DFT results

When B on Ga's site next to Be on Ga's site in wurtzite GaN (space group P63mc) (charge 0, Cs symmetry, local vibrational mode: the highest of 11, shared by the defect's Be and B) is calculated with HSE06 at r²SCAN's lattice, the harm. freq. is 821 cm^-1.
When the band of the O-H stretch of hydrogen-bonded OH bonded to Si (one mode per cell) at the reacting site after the step O-MoCl3(OH)* + H2O → O-MoCl2(OH)2* + HCl (earlier: MoCl5 binds at O-H and loses Cl as HCl, then H2O replaces the grafted group's Cl with OH, releasing HCl) on α-cristobalite SiO2(101) with 4.9 single silanols per nm² (1.6 nm² cell) is calculated with r²SCAN+rVV10 (remark: such values missed their lab check in r2SCAN+rVV10; the product may have lower forms), the harm. freq. is 3567 cm^-1 and the harmonic wavenumber after deuteration (H → D) is 2599 cm^-1.
When a gain peak (mostly the antisymmetric Ge-H stretch of GeH2 bonded to two Ge) in the infrared difference spectrum (after less before, reacting groups only, field normal to the surface, 20 cm-1 line width) of the step Ge2H6(g) → Ge2H5* + H* (at the two atoms of one dimer (bare Si and bare Ge)) on clean 2×1-reconstructed Si(001) surface (2.4 nm² surface cell) is calculated with r²SCAN+rVV10 (remark: the product may have lower forms), the harm. freq. is 2143 cm^-1.
We ran r²SCAN+rVV10 on the band of the W-F stretch of F bonded to Ru and W (mixed with the skeletal bend at W bonded to five F and three Ru; the lower in wavenumber of 2 such; one mode per cell) at the reacting site after the step WF6 → WF5* + F* on bare Ru(0001) surface (1.0 nm² surface cell) (remark: such values missed their lab check in r2SCAN+rVV10; the product may have lower forms) and found that its harm. freq. is 372 cm^-1.
When a Sr_{Hf}-C_{O} pair in ferroelectric orthorhombic HfO₂ (charge -2, at a 4-fold site of O, C1 symmetry, local vibrational mode: the only one, an asymmetric Hf-C-Hf stretch) is calculated with r2SCAN (remark: its lab check passed, but had no case like this), the harm. freq. is 896 cm^-1 and the vibrational frequency in the harmonic approximation with the defect's C labelled as ¹³C rather than ¹²C is 865 cm^-1.
When a Zn_{Ga}-Si_{In} pair in CuAu-type In₀.₅Ga₀.₅As (In and Ga in alternate (001) planes (the real alloy is mostly random), charge 0, C1 symmetry, local vibrational mode: the highest of 3) is calculated with r2SCAN, the harm. freq. is 365 cm^-1, the harmonic mode frequency ω (64-site supercell, Brillouin zone sampled at one point) is 371 cm^-1 and the wavenumber ν̃ in the harmonic approximation (Si-30 replacing Si-28 on the defect's Si site) is 355 cm^-1.
When a Hᵢ-Mg_{Al} pair in theta-Al₂O₃ (charge 0, C1 symmetry, local vibrational mode: the 2nd highest of 2, a bend or wag of H across its bond to O) is calculated with HSE06 at r²SCAN's lattice, the harm. freq. is 1240 cm^-1.
We ran PBEsol on the band of the rock of CH3 bonded to C (mixed with the skeletal bend at CH bonded to two C and N; the 7th highest in wavenumber of 8 such; one mode per cell) at the reacting site after the step SiH3(NiPr2) → SiH3* + NiPr2* on bare Mo(110) surface (1.1 nm² surface cell) (remark: such values missed their lab check in r2SCAN+rVV10; the product may have lower forms) and found that its harm. freq. is 399 cm^-1.
We ran r²SCAN+rVV10 on the band of the O-H stretch of hydrogen-bonded OH bonded to Si (9 modes per cell) at the reacting site before the step O-H* + MoO2Cl2 → O-MoO2Cl* + HCl on 4H-SiC(0001) surface with each topmost Si atom terminated by one OH group (1.0 nm² surface cell) (remark: an idealized termination) and found that its intensity-weighted mean harmonic frequency is 3643 cm^-1 and its harmonic wavenumber after deuteration (H → D) is 2652 cm^-1.
We ran PBEsol on a Hᵢ-Va_{W} pair in 2H-Se₂W (2H polytype, at the measured lattice, charge -2, Cs but nearly C2v symmetry, local vibrational mode: the 2nd highest of 3, an asymmetric W-H-W stretch) and found that its harm. freq. is 1166 cm^-1.
When N on O's site next to P on Si's site in ZrSiO4 (space group I41/amd) (charge -2, Cs symmetry, local vibrational mode: the highest of 3, mainly a stretch of P-N) is calculated with PBEsol at r²SCAN's lattice (remark: its lab check passed, but had no case like this; may lie within the host's longitudinal optical band), the harm. freq. is 1128 cm^-1.